DFT results

* amorphous Si3N4 with 4.3 NH2 and 4.3 NH per nm², Mo(CO)6 adsorbed on a full inhibitor layer of butyltrihydroxysilane (bound by Si(nBu)(OH)3 + NH2* → SiC4H11O3* + NH3; 3.4 per nm²), 1.16 nm² cell: r²SCAN+rVV10 (remark: not checked against measurements; one patch of a glass that a learned potential made; the slab has a lower form) molecular adsorption energy (negative if bound) -0.49 eV
* reaction Mo(N(CH3)2)3N* → Mo(N(CH3)2)2N* + N(CH3)2* on Mo/N-terminated β-Mo2N(001): harmonic transition-state theory on rev-vdW-DF2 (remark: this method missed its lab check on barriers) log10 k_fwd (s⁻¹) at 200 °C 6.4, log10 k_fwd (s⁻¹) at 300 °C 7.6, log10 k_fwd (s⁻¹) at 400 °C 8.4, log10 of the site-normalized backward rate constant in s⁻¹ at unit coverages, 300 °C 6.2
* alpha-quartz SiO2 (P3221), Fe on Si's site, charge -1, spin 5/2, about C2 symmetry: PBEsol on HSE06 geometries net unpaired spin on all iron atoms combined 4.01 electrons, net unpaired spin on all oxygen atoms combined 0.91 electrons, net unpaired spin on all silicon atoms combined 0.08 electrons
* rutile MgF2 (P42/mnm), interstitial C: DD-RSH-CAM (remark: a lower state may be missing; this method missed its lab check) maximum stable charge state 4 e, lower limit of the stable charge states -4 e
* a-SiOCN containing 11 at.% H (Si40O40N18C10H14 cell), one NO molecule: r²SCAN+rVV10 (remark: not checked against measurements; the glass is a bond-switching model; the search can miss sites where the gas takes an electron or reacts) solution energy E_sol at the lowest-energy site (gas-phase reference, negative = bound, median over 5 simulation cells) -0.38 eV, median of the minimum-energy-site solution energies of 5 cells (ZPVE included, free gas as reference, negative means bound) -0.35 eV
* aqueous reaction Si(OH)3(CH=CH2) + HF → CH2(=CH2) + SiF(OH)3, undissociated molecules at 1 mol/L in pure water, no explicit solvent: r²SCAN-D4/SMD//B3LYP-D4 (remark: checked against only a few measurements; the continuum hydrates HF too weakly) reaction Gibbs energy Δ_rG at 25 °C -142.1 kJ/mol
* N–Tc pair (neutral atoms, isolated), lowest electronic state found, head-on collision, by centre-of-mass energy: scalar-relativistic PBE0 (remark: not checked against measurements) minimum interatomic separation R_min in a collision at 1 eV 1.251 Å, minimum interatomic separation R_min in a collision at 3 eV 1.215 Å, minimum interatomic separation R_min in a collision at 10 eV 1.127 Å, minimum interatomic separation R_min in a collision at 30 eV 0.994 Å, minimum interatomic separation R_min in a collision at 100 eV 0.809 Å, minimum interatomic separation R_min in a collision at 300 eV 0.626 Å
* SiH2I* → SiH2* + I* on the Si-terminated Mo3Si(110) surface: r²SCAN+rVV10//rev-vdW-DF2 (remark: the same calculation in rev-vdW-DF2 missed its lab check) activation energy from the adsorbed reactant 0.23 eV
* reaction Ti(CH3CH(CH2)CH3)CpCl2* → Ti(CH3C(CH2)CH3)CpCl2* + H* on Al-terminated Al3Ti(110): r²SCAN+rVV10//rev-vdW-DF2 (remark: this method puts whole depositions too far uphill) reaction energy relative to isolated adsorbed species, without coadsorbate interactions 0.49 eV
* a free-standing (001) film of 4 cation layers cut from polar orthorhombic (Pca21) HfO2, polar axis c, 1×2 cell, with 1 × (O²⁻ added on the positive face and O²⁻ taken off on the negative face) per 52 Å² cell, faces named by its polarization as cut: r²SCAN+rVV10 (remark: not checked against measurements) parent-crystal ΔE vs. bulk monoclinic (P21/c) 44.8 meV per cation
* Nb–Tl pair (neutral atoms, isolated), lowest electronic state found, relative to the separate atoms: scalar-relativistic Hartree-Fock (remark: not checked against measurements; lacks spin-orbit coupling, which matters here) interaction energy ΔE_int at 1.8 Å 13.65 eV, interaction energy ΔE_int at 2 Å 6.183 eV, interaction energy ΔE_int at 2.2 Å 2.497 eV, interaction energy ΔE_int at 2.4 Å 0.763 eV, interaction energy ΔE_int at 2.6 Å -0.010 eV
* InGaZnO4 (amorphous, low density, 5.53 g/cm³), Ga atom (bonded to 4 O; to 5 O without the defect; 2.55 Å from the defect) at an O vacancy holding one H (charge +1; as H on metal; the missing O was bonded to 1 In, 2 Ga and 1 Zn; nearest metals Ga at 1.7 Å, In at 2.5 Å, Ga at 2.6 Å, Zn at 2.7 Å and Ga at 3.4 Å): HSE06 on r²SCAN geometries (remark: such values missed their lab check; a learned potential made the glass) C_Q(⁷¹Ga) -9.8 MHz
* clean, 2×1-reconstructed (001) face of silicon, band of the antisymmetric deformation of CH3 bonded to Si (2 modes per cell) at the reacting site after the step SiH3CH3(g) → SiH2CH3* + H* (at neighbouring atoms of two dimers in one row (bare Si and bare Ge)), 2.4 nm² cell: r²SCAN+rVV10 (remark: not checked against measurements; this method's intensities are noisy on Si and Ge, and weak ones by twofold or more; the product may have lower forms) IR band intensity per simulation cell (electric field along the surface normal) 0.1 km/mol
* gaseous 4-MeOC6H4NH2, name: 4-methoxyaniline: ωB97X-D3(BJ) shortest distance between bonded carbon and oxygen atoms 1.372 Å, max. C-O bond distance 1.412 Å
* bare Ru(0001) slab, reaction HfCpCl3 → Hf(C5H5)Cl2* + Cl* (HfCpCl3 = trichloro(cyclopentadienyl)hafnium) at a full inhibitor layer of (dimethylamino)trimethylsilane (bound by SiMe3(NMe2) → SiC5H14N* + ½ H2; 1.9 per nm²), 1.57 nm² cell, gas at 10 Pa: transition-state theory on rev-vdW-DF2//r²SCAN+rVV10 (remark: not checked against measurements; from a constrained structure, not a true saddle; the inhibitors move aside, over an unknown barrier; the product can fall back, so it assumes a further step that takes 1 s; the top may be a constrained point on the way into the layer; with estimated vibrations) log10 of the site-normalised net rate (s⁻¹) at 150 °C, parallel reactions not considered -4.7, log10 of the site-normalised net rate (s⁻¹) at 250 °C, parallel reactions not considered -6.4, log10 of the site-normalised net rate (s⁻¹) at 350 °C, parallel reactions not considered -7.7
* SiO2 on relaxed Si0.25Ge0.75(001), model's 2 Ge atoms bonded to two Ge, one H and one Si in the Si0.25Ge0.75 in a stack: PBEsol on HSE06 geometries (remark: atoms' shifts narrowly missed their lab check; one small model of the interface; the alloy is an ordered stand-in) average Ge 2p binding-energy shift in the initial-state approximation, referenced to the mean of the germanium atoms inside the Si0.25Ge0.75 -0.09 eV, minimum initial-state ΔBE(Ge 2p) vs. mean line in the Si0.25Ge0.75 interior -0.09 eV, maximum initial-state Ge 2p binding energy shift relative to the average line inside the Si0.25Ge0.75 -0.08 eV
* Hg–Pb pair (neutral atoms, isolated), lowest electronic state found, the interaction energy over the bare nuclei's repulsion: scalar-relativistic r²SCAN (remark: not checked against measurements; lacks spin-orbit coupling, which matters here) screening function at r = 2 Å 0.000110, screening function at r = 2.2 Å 3.88e-05, screening function at r = 2.4 Å 4.93e-06, screening function at r = 2.6 Å -9.85e-06, screening function at r = 2.8 Å -1.5e-05
* gas-phase dissociation GeCl2(SMe2) → GeCl2 + Me2S: r²SCAN-D4//ωB97X-D3(BJ) (remark: not checked against measurements) BDE at 0 K 0.89 eV
* Al substituting for Ta in a stack of amorphous HfO2 sandwiched between TaN(001) electrodes, with 4.8 nm⁻² of excess O, in the electrode's outer plane at interface 1, at a site bonded to 5 N + 1 O, 8.0×10¹³ per cm²: r2SCAN (remark: one site in one model) shortest interatomic distance from the Al atom to a bonded neighbor, O 1.78 Å, Q_Bader(Al) 2.53 e
* Rh(111) with 1.0×10¹⁴ Cl/cm² on its terrace, etch step *RhCl + *Cl → RhCl2(g) (the Rh is an adatom, and takes Cl from the terrace), 0.99 nm² cell: r²SCAN+rVV10 (remark: not checked against measurements; r2SCAN+rVV10's magnetism here may be an artefact) reaction energy to the adsorbed products, before desorption -0.20 eV
* elementary step NH3(ads) + Cl(ads) → NH2(ads) + HCl(ads) on the Si-terminated (10-12) surface of NbSi2: rev-vdW-DF2 (remark: not checked against measurements) reaction energy relative to isolated adsorbed species, without coadsorbate interactions 0.84 eV
* free-standing (100) slab of nonpolar orthorhombic (Pbcn) Hf0.5Zr0.5O2 with 6 cation layers, indexed on a 4.9 × 5.7 × 5.2 Å cell, Hf and Zr in alternate planes, with 1 H2O taken up on each face per 30 Å² cell: r²SCAN+rVV10 (remark: the same calculation in HSE06 missed its lab check; sensitive to the arrangement of H; the k-mesh can miss a band edge) ionisation energy I from bulk E_v (mean of top and bottom faces) 7.17 eV
* the aqueous cleavage of the Ge-Ge bond of Ge(GeH3)2F-GeH3 (a cluster model of germanium) by F⁻, 3 further explicit waters, etchant at 1 mol/L, associative path: ωB97M-V/SMD//B3LYP-D4 (remark: this method missed its lab check; the change with temperature is unreliable; ωB97M-V's barriers for Ge and SiGe are far above those from measured etch rates) Gibbs free energy of activation ΔG‡ at 80 °C for the greatest climb from the reactants or any previously reached minimum 142.4 kJ/mol, log10 of the per-bond transition state theory rate in s⁻¹ at 80 °C in 1 M etchant -8.2
* Pb3Sr (No. 221), r2SCAN structure: LAK (remark: the lattice has imaginary phonons at 295 K in one or more functionals) specific Sharvin conductance, (001) plane 0.269 ×10¹⁵ S/m², specific Sharvin conductance, (110) plane 0.282 ×10¹⁵ S/m², specific Sharvin conductance, (111) plane 0.281 ×10¹⁵ S/m²
* bare W(110) slab, WCl5 adsorbed on a full inhibitor layer of aniline (bound by aniline → C6H6N* + ½ H2; 2.0 per nm²), 1.48 nm² cell: optB88-vdW//r²SCAN+rVV10 (remark: not checked against measurements; the inhibitors move aside, over an unknown barrier) molecular adsorption energy (negative if bound) -3.98 eV
* Al2O3 on Ge(001), mean line of the regular Ge atoms inside the Ge in a stack: PBEsol ΔSCF on HSE06 geometries (remark: one small model of the interface) difference of the Ge 2p binding energy from that of gaseous GeH4 (the solid's counted from the valence band maximum of Ge, and the gas's from the vacuum level) -7.23 eV
* amorphous InGaZnO_x (In/Ga/Zn molar ratio 1/3/6), Zn atom (bonded to 4 O; 3.45 Å from the defect) at an O vacancy holding one H (charge -1; as H on metal; the missing O was bonded to 2 In, 1 Ga and 1 Zn; nearest metals In at 2.0 Å, Zn at 2.0 Å, Ga at 2.5 Å, In at 2.6 Å and Zn at 3.1 Å): LAK on r²SCAN geometries (remark: such values missed their lab check; a learned potential made the glass; the structure isn't a minimum in HSE06; metals trap two of the electrons, and in HSE06 such forms are almost never as stable as charge +1; includes a lasting rearrangement of the glass) ⁶⁷Zn NMR quadrupolar coupling parameter C_Q 52.8 MHz
* Ag–Au pair (neutral atoms, isolated), lowest electronic state found, head-on collision, by centre-of-mass energy: scalar-relativistic CCSD(T) (remark: not checked against measurements) minimum interatomic separation R_min in a collision at 1 eV 2.006 Å, minimum interatomic separation R_min in a collision at 3 eV 1.915 Å, minimum interatomic separation R_min in a collision at 10 eV 1.742 Å, minimum interatomic separation R_min in a collision at 30 eV 1.526 Å, minimum interatomic separation R_min in a collision at 100 eV 1.253 Å, minimum interatomic separation R_min in a collision at 300 eV 0.998 Å
* Ta2AlC (P63/mmc), Al migration by the vacancy mechanism, self-diffusion: RPBE on r²SCAN geometries (remark: the same calculation in r2SCAN missed its lab check; diffusion in real samples may be far faster) activation energy for diffusion including the vacancy formation energy relative to bulk aluminum 3.35 eV
* a single Ti adatom on Ti(0001): transition-state theory on PBEsol (remark: the same calculation in r2SCAN+rVV10 missed its lab check on barriers; the program warned about an electronic state) site-to-site jump frequency per path along the easiest direction at 25 °C 2.1e+10 s⁻¹, site-to-site jump frequency per path along the easiest direction at 100 °C 4.8e+10 s⁻¹
* [Cr(NH3)3(OH)(H2O)2]2+ in water, octahedral, quartet: ωB97M-V/SMD//B3LYP-D4 with no outer waters HOMO energy -10.009 eV, E(LUMO) (may correspond to a diffuse state) 0.417 eV, continuum solvation energy -917.2 kJ/mol, dipole moment relative to the centre of mass 9.02 D
* amorphous indium-zinc oxide (1:2 In:Zn), Zn atom (bonded to 4 O at 1.90 to 1.99 Å), defect-free, quenched sample 1: r²SCAN with semicore states (remark: such values missed their lab check; a learned potential made the glass) ⁶⁷Zn NMR quadrupolar coupling parameter C_Q -19.2 MHz